Simulation summary

HoCu4Be (space group P-6m2, hexagonal) by r²SCAN (remark: 4f moments left out) => net magnetic moment μ 0.00 μB/atom
Ca7Mg24AlO32 (space group Fmmm, orthorhombic) by r2SCAN0 => net magnetic moment μ 0.00 μB/atom
ordered Ga1.5Al0.5O3 (space group R-3, rhombohedral) by r2SCAN+rVV10 => bulk modulus B0 244 GPa
BaCu3Si2 (space group Cmcm), (110) surface, slab: large by r²SCAN => DFT-r2SCAN adsorption energy of atomic hydrogen -0.62 eV, DFT-r2SCAN adsorption energy of atomic oxygen -1.72 eV, hydrogen adsorption energy minus oxygen adsorption energy with the r2SCAN meta-GGA functional 1.10 eV
antiperovskite Sc3SnC by r²SCAN => bulk modulus B0 108 GPa
HfRh6SiP3 (space group P-6), (30-31) surface by r²SCAN => surface energy per unit area 1.71 J m-2
Aurivillius-phase SBT (space group Cmc2_1, orthorhombic) by r2SCAN with spin-orbit coupling => Rashba contribution to the spin texture at the conduction band edge (r2SCAN) 48 %, fraction of the CBM spin texture along a single axis (r2SCAN) 100 %, r2SCAN overall share of conduction-band-edge spins along a single axis 100 %, r2SCAN VBM valley splitting 0.000 meV
chalcopyrite lithium gallium ditelluride (space group I-42d, tetragonal) by r2SCAN+rVV10 => crystal density 4.67 g/cm^3, energy above the convex hull of competing phases -20 meV atom⁻¹, crystal binding energy relative to isolated atoms 3.13 eV per atom
Si3C (space group P-4m2, tetragonal) by r²SCAN => crystal density 2.72 g/cm^3, energy above the convex hull of competing phases 412 meV atom⁻¹, crystal binding energy relative to isolated atoms 5.14 eV per atom, electronic DOS g(EF) 0.07 per eV per atom
Ni3Ru2 (space group Cmcm) by r²SCAN => crystal density 10.63 g/cm^3, energy above the convex hull of competing phases 126 meV atom⁻¹, crystal binding energy relative to isolated atoms 5.18 eV per atom, electronic DOS g(EF) 1.31 per eV per atom
ZrCuSiAs-type LaMnAsO (space group P4/nmm, tetragonal), carriers: holes by HSE06 with spin-orbit coupling where it matters, averaged at 300 K, over all directions (remark: without spin-orbit coupling) => avg. mh* at the HSE06 level 0.65 m_0
Sr3BiP (space group P2_1/c, monoclinic) by r2SCAN+rVV10 => crystal density 4.79 g/cm^3, energy above the convex hull of competing phases 62 meV atom⁻¹, crystal binding energy relative to isolated atoms 3.54 eV per atom
GdHg5 (space group Cmmm, orthorhombic) by r²SCAN => cell volume per atom 24.2 Å³/atom
AcZn (space group Pm-3m, cubic), (110) surface plane by RPBE (remark: on (110), next to Ac and Zn) => RPBE activation energy for N2 dissociation from the gas phase 0.82 eV, RPBE dissociative adsorption energy of N2 (adjacent fragments) -1.65 eV
calcium metagermanate (space group Cmcm, orthorhombic) by HSE06 => computed bandgap energy 4.62 eV
Ba4In2Te2Se5 (space group Pnma, orthorhombic) by r2SCAN+rVV10 => cell volume per atom 38.7 Å³/atom